Computed values

Compound, Space group, Case, Functional, Remark, Result, experiment
Ti, -, "(111) film, about 14 Å thick, with Ta for the outermost Ti", DFT-LDA, -, workfunction 5.18 eV, -
B1 ZnO, -, "(110)-oriented surface, 9.2 Å film", PBE+D3, -, calculated band-gap energy 0.00 eV, bulk ZnO (phase not stated): band gap 3.2 eV (near room temperature)
orthorhombic ordered Ge0.5Si0.5O2, Pmmm, "neutral Si_Ge (site 2 of 2), 36-atom cell, from the pure elements", SevenNet-l3i5 (machine-learned potential), -, E_form -3.12 eV, -
tetragonal NiSi3P4, I-42m, "neutral Li_i, 32-atom cell", DFT-LDA, -, maximum displacement of a host atom from its unrelaxed position 0.108 Å, -
triclinic PtRh2Co3, P1, -, DFT (r2SCAN), -, "near-Fermi-level density of states (DOS, window half-width ≈ 0.4 eV) 0.849 states/eV per atom; spin polarisation near the Fermi level -50.42 %; maximum local spin moment 2.196 Bohr magnetons", -
monoclinic MoReS4, Cc, -, rev-vdW-DF2, -, cell volume per atom 17.7 Å3/atom, -
Ga2Al3As5, Imm2, "(100) surface, 8.1 Å film", TPSS, -, VBM depth below vacuum 5.26 eV, -
monoclinic ordered Ge0.5Sn0.5SiHfN4, Pm, -, DFT (PBEsol), doubtful, enthalpy of formation -0.79 eV/atom, -
perovskite KZnF3, Pm-3m, "neutral F interstitial, 35-atom cell", DFT (PBE), -, total spin moment per cell 0.994 Bohr magnetons; maximum local spin moment 0.069 Bohr magnetons, -
trigonal NbMoN2, P3m1, "(11-20)-oriented surface, 5.8 Å film", DFT (r2SCAN), -, surface energy γ 2.65 J/m^2, -
trigonal ordered Mg0.5Zn0.5Te, P3m1, "(11-20)-oriented surface, 11.2 Å film", DFT (PBE), -, VBM depth below vacuum 5.53 eV, -
tetragonal SnO, -, "sheet, 3 layers", DFT-LDA, -, calculated smallest direct gap 1.860 eV, bulk SnO (P4/nmm): smallest direct gap 2.27 eV
trigonal ordered CdTe0.125Se0.875, P3m1, -, DFT (PBE), -, mixing enthalpy with respect to P63mc CdTe and P63mc CdSe 5.560 meV atom⁻¹; directional harmonic mean hole mass ⟨1/mh*⟩⁻¹ 0.164 m_e, -
orthorhombic Si2GeO6, C222, -, SevenNet-0 (machine-learned potential), doubtful: the cell and its end members may not have kept one structure, mixing enthalpy with respect to P6222 SiO2 and P6222 GeO2 4.867 meV atom⁻¹, -
TaMoN2, -, "(10-10) film, about 8 Å thick", DFT (PBE), -, workfunction 4.36 eV, -
NaCl-type SnAs, -, -, PET-OMAD-S (machine-learned potential), -, cell volume per atom 23.3 Å3/atom, -